* YCuAs2 (P4/nmm): vdW-DF density of states N(E) averaged over approximately E_F ± 0.2 eV 0.236 states/eV per atom
* Zr2Ti2NbN5 (Immm): PBEsol density of states N(E) averaged over approximately E_F ± 0.2 eV 0.401 states/eV per atom
* fluorite-type platinum dialuminide, (110) surface plane, 10.5 Å slab: PBE (remark: doubtful) density of states N(E) averaged over approximately E_F ± 0.2 eV 0.438 states/eV per atom
* Li2ZnSi3 (P3m1), (11-20) surface plane, 8.1 Å slab: PBE density of states N(E) averaged over approximately E_F ± 0.2 eV 0.274 states/eV per atom
* cadmium (Cd), film with its surfaces parallel to the (001) planes, roughly 11 Å in thickness, outermost Cd sites occupied by Ag: vdW-DF2 density of states N(E) averaged over approximately E_F ± 0.2 eV 0.351 states/eV per atom
* copper (Cu), (110) surface plane, 7.5 Å slab: LDA (VWN) (remark: doubtful) density of states N(E) averaged over approximately E_F ± 0.2 eV 0.342 states/eV per atom
* titanium monosilicide (TiSi) (Cmmm), (010) surface plane, 6.2 Å slab: WC density of states N(E) averaged over approximately E_F ± 0.2 eV 0.761 states/eV per atom
* HfZrC2 (P4/nmm), (100) surface plane, 4.9 Å slab: PBEsol density of states N(E) averaged over approximately E_F ± 0.2 eV 0.555 states/eV per atom